transition-state theory on r²SCAN+rVV10 predicts that the reaction Hf(OtBu)4 → Hf(OtBu)3* + OtBu* (Hf(OtBu)4 = tetrakis(tert-butoxo)hafnium) at a full inhibitor layer of (dimethylamino)trimethylsilane (bound by SiMe3(NMe2) → SiC5H14N* + ½ H2; 2.0 per nm²) on clean W(110) (10 Pa gas pressure, 1.48 nm² cell) (remark: not checked against measurements; from a constrained structure, not a true saddle; the final products' energy is unknown; the inhibitors move aside, over an unknown barrier; with estimated vibrations) has a log₁₀ of the net reaction rate per surface site (s⁻¹) at 150 °C, side reactions ignored of -42.9, a log₁₀ of the net reaction rate per surface site (s⁻¹) at 250 °C, side reactions ignored of -36.1 and a log₁₀ of the net reaction rate per surface site (s⁻¹) at 350 °C, side reactions ignored of -31.5.
transition-state theory on HSE06-D3(BJ)//r²SCAN+rVV10 gives the reaction Si-H* + Ru(PhEt)(Et-chd) → Si-Ru(PhEt)(Et-chd·H)* (Ru(PhEt)(Et-chd) = (1-ethyl-1,4-cyclohexadiene)(ethylbenzene)ruthenium) on Si(100)-(2×1), with one H on each dimer atom (1.18 nm² cell, gas at 10 Pa) (remark: r2SCAN+rVV10 missed its lab check on sticking probabilities; a lower path may exist; crowded by its periodic images; the product can fall back, so it assumes a further step that takes 1 s; with estimated vibrations) a log₁₀ of the net reaction rate per surface site (s⁻¹) at 150 °C, side reactions ignored of -11.3, a log₁₀ of the net reaction rate per surface site (s⁻¹) at 250 °C, side reactions ignored of -9.9, a log₁₀ of the net reaction rate per surface site (s⁻¹) at 350 °C, side reactions ignored of -9.2 and a log₁₀ of the net reaction rate per surface site (s⁻¹) at 450 °C, side reactions ignored of -10.0.